Computed values

Formula & Space group & Case & Method & Remark & Result \\
\hline
α-In2Se3-type monolayer of AlGaS2Se with S-Al-Se-Ga-S stacking from the bottom & - & relaxed from polar initial positions, fourfold metal on the lower side, sixfold on the upper & r2SCAN+rVV10 & not checked against measurements; another form is lower than the polar one & distance between the top and bottom atomic planes 6.05 angstrom; middle anion height relative to the mean metal height, up positive 0.314 angstrom; out-of-plane polarization P_2D (positive upward) -15.37 pC/m; change in electrostatic potential from the vacuum below to the vacuum above -1.736 V \\
lone Mn adatom on H/Si(111) with every first-layer Si atom bearing one H & - & not restricted to non-reactive adsorption & r2SCAN+rVV10 & this method missed its lab check; an atom lies within the surface; it reacts with the surface, and a lower structure may well be missing & adatom binding energy E_b, free-atom reference (positive = bound) 1.64 eV \\
the aqueous equilibrium [Mn(H3SiO4)(H2O)5]⁺ + H3SiO4⁻ ⇌ [Mn(H3SiO4)2(H2O)4] + H2O & - & ligand, in any protonation state: silicate & r2SCAN-D4/SMD//B3LYP-D4 with no outer waters & the same calculation in ωB97M-V/SMD missed its lab check; the method's mean absolute error on like measurements is 10.1 log units & binding constant expressed as log10 K at 25 °C 9.7 \\
Mo(CO)6 adsorbed on α-cristobalite SiO2(101) with 4.9 Si-CH3 per nm² & - & adsorbed as the whole molecule, 0.61 per square nanometre & CCSD(T)-corrected RPA+rSE//r2SCAN+rVV10 & not checked against measurements & adsorption energy E_ads (negative = exothermic) -0.37 eV \\
gallium mononitride (GaN) & - & germanium–iron defect pair (Ge_Ga–Fe_Ga), charge 0, spin 2, about C1 symmetry, nucleus: Ga with 4 N at 1.91 to 1.96 Å, 3.19 Å from the atom with the most spin & PBEsol on HSE06 geometries & the isotropic part lacks core polarization & Fermi contact term for ⁶⁹Ga 11.5 MHz; axial hyperfine coupling constant b of ⁶⁹Ga (with A∥ = a + 2b) 0.91 MHz \\
NiSi (MnP-type), (111) twin boundary, Al on Ni site & - & solute on the Ni site 1.3 Å away from the interface plane, boundary area of 1.14 nm² per solute atom & r²SCAN & not checked against measurements & solute segregation energy, referenced to a substitutional site in bulk NiSi (negative values favour segregation) -0.73 eV \\
co-substituted antipolar Pbca-HfO2 with Gd at a cation fraction of 12.5% and F at an anion fraction of 6.25% & - & 0 GPa, Hf28Gd4O60F4 quasirandom supercell, single configuration & r2SCAN+rVV10 & - & effective coordination number of Gd 6.9; average bond length l_av of Gd 2.296 angstrom; effective coordination number of Hf 6.8; average bond length l_av of Hf 2.134 angstrom; effective coordination number of O 3.4; average bond length l_av of O 2.141 angstrom \\
indium zinc oxide (amorphous, 1 In per 5 Zn) & - & Zn atom (bonded to 4 O; 3.25 Å from the defect) at interstitial H (charge -1; as H on metal; nearest metals Zn at 1.6 Å, Zn at 1.7 Å, Zn at 2.9 Å, Zn at 3.2 Å and Zn at 3.2 Å) & r²SCAN & such values missed their lab check; a learned potential made the glass; usually not the lowest form at this charge; includes a lasting rearrangement of the glass & zinc-67 quadrupolar coupling C_Q 27.1 MHz; electric field gradient asymmetry parameter 0.75 \\
intermediate of the gas-phase ligand exchange MnCp2 + AlCl3 → MnCpCl + AlCpCl2 & - & sextet, with both the old and the new bonds & ωB97X-D3(BJ) & - & Mn–Cl bond length (additional bond between the reactants) 2.61 angstrom; Mayer bond order of the additional Mn–Cl bond between the two reactants 0.37; Hirshfeld partial charge summed over the first reactant's atoms 0.11 e; spin density summed over the first reactant's atoms 4.84 \\
amorphous indium gallium zinc oxide with an atomic ratio of In:Ga:Zn = 2:3:1 & - & O atom (bonded to 1 In and 2 Ga; 3.41 Å from the defect) at interstitial H (charge +1; as a hydroxyl; nearest metals Ga at 2.6 Å, In at 2.7 Å, In at 2.7 Å, Zn at 3.2 Å and Ga at 3.2 Å) & r²SCAN & such values missed their lab check; a learned potential made the glass; includes a lasting rearrangement of the glass & C_Q(¹⁷O) 4.73 MHz; electric field gradient asymmetry parameter 0.59 \\
Li/Ta co-doped rocksalt GaN with 8.33% Li and 8.33% Ta on the cation sites & - & 0 GPa, Ga40Li4Ta4N48 quasirandom supercell, single configuration & r2SCAN+rVV10 & - & effective coordination number of N 5.8; average bond length l_av of N 2.108 angstrom \\
β-Si3N4 (0001) surface without adsorbates & - & surface N atom (bonded to H and 2 Si; 0.3 Å below the adsorbate-free surface's top heavy atom) beside reacted AsH3 (split into AsH (on N and Si), H (on Si) and H (on N)), surface concentration Γ = 0.67 nm⁻² & r2SCAN+rVV10 & the surface is metastable, as it has a lower form; other products may be lower & r(N-H) 1.02 angstrom; min. N-Si bond distance 1.72 angstrom; longest N–Si bond length 1.73 angstrom \\
single Pt atom adsorbed on Co(0001) at a biaxial strain of −1.5% & - & - & transition-state theory on RPBE & not checked against measurements; only a scale, as the barrier is under 3 kT & site-to-site jump frequency per path along the easiest direction at 250 °C 8.3e+10 s⁻¹; site-to-site jump frequency per path along the easiest direction at 400 °C 1.6e+11 s⁻¹ \\
Cu & Fm-3m & Mn-Cl pair (Mn on Cu's site and Cl on Cu's site), 108-site supercell, 4.44 Å apart, on lattice sites 4.37 Å apart, sharing 2 host neighbours & PBEsol on rescaled r2SCAN geometries & the same calculation in r2SCAN missed its lab check on indium's pairs in Cu and Ag & binding energy (positive for attraction) 0.033 eV \\
niobium trialuminide (NbAl3) & I4/mmm, tetragonal & D0₂₂ type, tensile loading along [001] superimposed on 8 GPa hydrostatic pressure held fixed, remaining stresses relaxed, stress and strain referred to the pressurized reference state & r²SCAN & - & lateral strain ε_lat normal to the plane containing the load axis and [100] at 15% longitudinal tensile strain -1.5 %; lateral strain ε_lat normal to the plane containing the load axis and [100] at 17.5% longitudinal tensile strain -1.6 % \\
hafnium(IV) silicate (HfSiO4) & I41/amd, tetragonal & vacancy–silicon defect pair (V_O–Si_Hf), charge +1, spin 1/2, about Cs symmetry, nucleus: O with 1 Si at 1.59 Å and 1 Hf at 2.00 Å, 3.51 Å from the atom with the most spin, mean of 2 alike & HSE06 & this charge is never the stable one & isotropic hyperfine parameter a for ¹⁷O -4.67 MHz; axial component of the ¹⁷O hyperfine tensor, (A∥ − A_iso)/2 -1.57 MHz; e²qQ/h for ¹⁷O -3.34 MHz; asymmetry parameter η 0.25; integrated spin magnetization in the atom's Voronoi volume 0.017 electrons; s-orbital spin population in the atom's PAW sphere 0.001 electrons \\
hydroxylated rutile SnO2(110), with 4.7 terminal OH and 4.7 bridging OH per nm² & - & ordered monolayer of the aminosilane C14H16F17NSi (O-H* + R-SiMe2(NMe2) → O-SiMe2R* + HNMe2, R = 1H,1H,2H,2H-perfluorodecyl), Γ = 3.11 molecules nm⁻², 2/cell & rev-vdW-DF2 & this kind of calculation missed its lab check; sensitive to the slab's thickness; such changes were mostly too negative & ΔΦ (vacuum level shift, no band bending) 0.92 eV \\
Cr at the Σ17 (530)[001] symmetrical tilt grain boundary in body-centred cubic Mo & - & solute concentration at the boundary of 1 atom/0.87 nm² & r²SCAN & only its sign was checked against measurements & Rice-Wang ΔW_sep per solute, most favorable free-surface site on either side of the fracture (< 0 embrittling) -0.46 eV; ΔW_sep (solute at its lowest-energy fracture-surface site) -0.08 J/m2 \\
amorphous Ga-Zn oxide (Ga:Zn = 1:1) & - & Ga atom (neighbours O at 1.81, 1.83, 1.85 and 1.87 Å; nearest metal Zn at 3.17 Å; 2.56 Å from the defect) at interstitial H (charge +1; as a hydroxyl; nearest metals Ga at 2.4 Å, Zn at 2.5 Å, Ga at 2.6 Å, Zn at 3.1 Å and Zn at 3.1 Å) & LAK on r2SCAN geometries & such values missed their lab check; a learned potential made the glass; includes a lasting rearrangement of the glass & C_Q(⁷¹Ga) -13.6 MHz; electric field gradient asymmetry parameter 0.71 \\
monoclinic hafnium(IV) oxide & P21/c, monoclinic & barium dopant on a hafnium site & HSE06 & a charge may not be stable; the host's gap may be too narrow & (0/2+) thermodynamic transition level above the valence band edge 0.89 eV; (0/2+) thermodynamic transition level below the conduction band edge 4.83 eV \\
amorphous Ga-Zn oxide (Ga:Zn = 1:5) & - & metal with a share of the trapped electrons at an O vacancy holding one H (charge -1; with two electrons trapped on metals) & r²SCAN & such values missed their lab check; a learned potential made the glass; some sites may ionize in a larger cell; some sites aren't minima in HSE06; most sites are probably less stable than at charge +1 & mean abs(C_Q) of ⁶⁷Zn over 19 sites coordinated by 3 O 18.2 MHz \\
acetic acid adsorbed on bare tetragonal SrTiO3(001), TiO2-ended & - & coverage 0.83 per nm², reacted: split into C2H3O2 (on Ti) and H (on O), 1 O-H bond opened & RPBE-D3//r2SCAN+rVV10 & the real surface's reconstruction is left out; other products may be lower & E_ads for reactive adsorption from the gas phase (negative if exothermic) -1.92 eV \\
silicon dangling bond with two O back-bonds and one Si back-bond near the SiO2/Si(110) interface & - & 1.4 Å into the amorphous SiO2 from interface 1, total charge 0, reaction: Si• + NH3 → Si-NH2 + H & HSE06 & one path at one site in one model; the bonds that change differ from those named; the released atom ends up bonded, not free; only one step of a longer route, starting from an intermediate; not checked against measurements & transition-state energy, E_TS, with the bare neutral dangling bond and NH3 in the gas phase as the energy zero 0.51 eV \\
wurtzite CdSe (P63mc) with I on 1.39% of the Se sites (2.4×10²⁰ cm⁻³) & - & periodic array of neutral dopants, at the undoped r2SCAN+rVV10 lattice, no spin-orbit coupling & r²SCAN & the same calculation in HSE06 missed its lab check & Drude effective mass in the c direction of the dopant-free host with the same number of electrons in rigid bands 0.243 m_e; optical mass tensor component normal to c for undoped host bands rigidly filled to the same electron density 0.270 m_e \\
luzonite AlAs4Ga3 & - & potassium dopant on a gallium site, ordered alloy & r²SCAN & - & nearest-neighbor K-As distance (charge state 0) 2.87 angstrom; Δr(K) from the lattice site, q = 0 0.88 angstrom; nearest-neighbor K-As distance (charge state -1) 2.85 angstrom; Δr(K) from the lattice site, q = -1 0.96 angstrom; nearest-neighbor K-As distance (charge state -2) 2.89 angstrom; Δr(K) from the lattice site, q = -2 0.87 angstrom \\
hafnium zirconate (HfZrO4) & P21, monoclinic & barium dopant on a zirconium site, ordered alloy & r²SCAN & - & nearest-neighbor Ba-O distance (charge state 0) 2.47 angstrom; Δr(Ba) from the lattice site, q = 0 0.47 angstrom; nearest-neighbor Ba-O distance (charge state -1) 2.33 angstrom; Δr(Ba) from the lattice site, q = -1 0.23 angstrom \\
reaction Ru(cymene)(chd)* → Ru(cymene)* + chd* on Ru(10-15) precovered with 5.9 O per nm² & - & 1.69 nm² cell, chd: 1,3-cyclohexadiene, cymene: p-cymene & harmonic transition-state theory on optB88-vdW//rev-vdW-DF2 & the same calculation in rev-vdW-DF2 missed its lab check on clean surfaces' barriers; the layer rearranges into a higher form than its reference, and a lower one may exist; an adsorbate's ring lies on the surface, and has nearly left its metal; an adsorbed state may be short-lived; it may split as it lands; the barrier may be far too high, as the path may not begin at the reactant's lowest pose; the search may have missed a lower arrangement of the layer; may be too fast, as any rise to the separated fragments isn't counted & 200 °C forward rate constant, log10(k/s⁻¹) 7.5; 300 °C forward rate constant, log10(k/s⁻¹) 8.6; 400 °C forward rate constant, log10(k/s⁻¹) 9.3 \\
a C dangling bond (backed by three Si) with B in place of the C near the interface of SiO2 on the polar faces of 4H-SiC & - & 1.0 Å into the 4H-SiC from interface 2, the C face, (000-1), of 4H-SiC against SiO2 & HSE06 & one site in one model; this method missed its lab check & ε(+1/0) − E_VBM, 4H-SiC 0.07 eV; ε(0/-1) − E_VBM, 4H-SiC 2.22 eV \\
NH2O⁻ attack in aqueous solution that breaks the Si–Si bond of Si(OH)F-Si on a (100)-type edge of a ten-atom silicon cage passivated with hydrogen & - & microsolvated by 3 extra waters, 1 mol/L etchant, associative route & LC-ωPBE-D3(BJ)/SMD//B3LYP-D4 & this method missed its lab check & free energy of the pre-reaction complex with respect to the isolated reactants at 25 °C -28.2 kJ mol⁻¹; Gibbs free energy of the first transition state (Si-O bond formation and H transfer) relative to the separated reactants at 25 °C -8.8 kJ mol⁻¹; Gibbs energy change from the separated reactants to the first intermediate (adduct) at 25 °C -37.4 kJ mol⁻¹; Gibbs free energy of TS2 (Si–Si bond cleavage) relative to the separated reactants at 25 °C -3.8 kJ mol⁻¹; relative Gibbs energy ΔG of INT2 (bond cleaved, incoming group bound to the central atom, 25 °C, separated reactants as zero) -10.0 kJ mol⁻¹; free energy of the H-transfer transition state TS3 relative to the isolated reactants at 25 °C -10.1 kJ mol⁻¹ \\
m-zirconium(IV) oxide & - & carbon interstitial, total spin moment of 0 μB in the 0 charge state and 1 μB in the -1 charge state, with a metastable structure in the 0 charge state & DD-r2SCAN & one charge is never the lowest (negative U); a lower electronic state was found; the host also self-traps holes; from an extrapolated curve; such barriers missed their lab check, and real ones can be far lower & E_b,p (classical, CC diagram, q = -1 before capture) 1.49 eV \\
gaseous CuC14F21H12O8P2, the monomer of Cu2(C6H6F9O3P)4(O2CCF3)2 (C6H6F9O3P has SMILES FC(F)(F)COP(OCC(F)(F)F)OCC(F)(F)F) & - & from the crystal with space group P21/c, Z = 2 per primitive cell, ordered model of the disordered structure & rev-vdW-DF2 & - & electric dipole moment 3.23 D; lowest harmonic vibrational wavenumber 9 cm^-1 \\
zinc-blende GeSi & - & vacancy–phosphorus defect pair (V_Si–P_Si), ordered compound, not a random alloy, M_tot(q = -2) = 1 μB, M_tot(q = -3) = 0 μB & r²SCAN & the same atoms are lower as another defect; one charge would lose its carrier to a band & mass-weighted structural difference ΔQ = (Σ m_i ΔR_i²)^½ between charge states -2 and -3 2.28 amu^½ Å; peak atomic displacement for the -2/-3 charge-state pair 0.12 angstrom \\